Simulation summary

Task: estimate the DFT (r2SCAN) result for (10-10) cleavage through a layer of substitutional Ru on Ta sites in TaN (tantalum mononitride) (P-6m2) (WC-type structure, 2.95 Ru per nm² or 1 per 4 primitive cells of the plane, neutral cell, cut between atomic planes 1.70 Å apart, with N outermost on one side and Ta on the other) (remark: r2SCAN probably overstates the clean faces' magnetism).
Answer: largest atomic magnetic moment (at a rigid opening of 0.65 Å) 0.57 μB, largest atomic magnetic moment (at a rigid opening of 0.9 Å) 0.79 μB, largest atomic magnetic moment (at a rigid opening of 1.4 Å) 0.88 μB, largest atomic magnetic moment (at a rigid opening of 2.2 Å) 1.10 μB and largest atomic magnetic moment (rigidly separated, far apart) 1.05 μB

Task: estimate the DFT (PBEsol) result for (0001) cleavage through a layer of substitutional Ir on Co sites in Co (cobalt) (P6<sub>3</sub>/mmc) (4.78 Ir per nm² or 1 per 4 primitive cells of the plane, neutral cell, cut between atomic planes 1.98 Å apart).
Answer: largest atomic magnetic moment (at a rigid opening of 0.25 Å) 1.78 μB, largest atomic magnetic moment (at a rigid opening of 0.45 Å) 1.79 μB, largest atomic magnetic moment (at a rigid opening of 0.52 Å) 1.79 μB, largest atomic magnetic moment (at a rigid opening of 0.65 Å) 1.79 μB, largest atomic magnetic moment (at a rigid opening of 0.9 Å) 1.79 μB and largest atomic magnetic moment (at a rigid opening of 1.4 Å) 1.78 μB

Task: estimate the PBEsol on rescaled r2SCAN geometries result for an unsupported 1.21-nm-thick nanosheet with (110) faces, made of Rh (rhodium metal) (Fm-3m) (9 atomic layers, with 9.8 H atoms/nm² adsorbed in an ordered layer on the top face) (remark: functionals differ widely on its moments).
Answer: largest atomic magnetic moment 0.00 μB

Task: estimate the RPBE on rescaled r2SCAN geometries result for a free-standing 0.23 nm thick (100) film of ZrN (Fm-3m) (1 atomic layer) (remark: functionals differ widely on its moments).
Answer: largest atomic magnetic moment 0.40 μB, lowest atomic magnetic moment (negative if opposed to the largest) -0.05 μB and net sum of the atomic magnetic moments (per 2-atom cell) 0.35 μB

Task: estimate the DFT (r2SCAN) result for a freestanding nanowire (growth direction [100], diameter 0.61 nm) of RhSi (rhodium silicide) (Pnma) (12 atoms per repeat, as Rh6Si6) (remark: magnetic here, unlike the bulk, perhaps spuriously; functionals differ widely on its moments; another spin state competes).
Answer: largest atomic magnetic moment 0.10 μB, lowest atomic magnetic moment (negative if opposed to the largest) 0.00 μB and net sum of the atomic magnetic moments (per 12-atom cell) 0.30 μB

Task: estimate the PBEsol on rescaled r2SCAN geometries result for a free-standing 1.17 nm thick (10-10) film of Ru (P63/mmc) (10 atomic layers, both faces Ru-terminated and cut 0.78 Å above the next layer, with 8.7 F atoms/nm² adsorbed in an ordered layer on the top face) (remark: functionals differ widely on its moments).
Answer: largest atomic magnetic moment 0.16 μB, lowest atomic magnetic moment (negative if opposed to the largest) 0.00 μB and net sum of the atomic magnetic moments (per 11-atom cell) 0.19 μB

Q: What does RPBE on rescaled r2SCAN geometries give for a free-standing 1.02 nm diameter [100] nanowire of Al3Ti (I4/mmm) (D022 structure, 20 atoms per repeat, as Al15Ti5) (remark: functionals differ widely on its moments)?
A: The largest atomic magnetic moment is 0.60 μB, the lowest atomic magnetic moment (negative if opposed to the largest) is -0.01 μB and the net sum of the atomic magnetic moments (per 20-atom cell) is 1.77 μB.

Task: estimate the DFT (r2SCAN) result for (100) cleavage through a layer of substitutional Cr on Ti sites in TiN (titanium mononitride) (Fm-3m) (2.79 Cr per nm² or 1 per 4 primitive cells of the plane, neutral cell, cut between atomic planes 2.12 Å apart, with Ti and N outermost on both sides).
Answer: largest atomic magnetic moment (at a rigid opening of 0.25 Å) 2.38 μB, largest atomic magnetic moment (at a rigid opening of 0.37 Å) 2.40 μB, largest atomic magnetic moment (at a rigid opening of 0.45 Å) 2.43 μB, largest atomic magnetic moment (at a rigid opening of 0.65 Å) 2.59 μB, largest atomic magnetic moment (at a rigid opening of 0.9 Å) 2.74 μB and largest atomic magnetic moment (at a rigid opening of 1.4 Å) 2.80 μB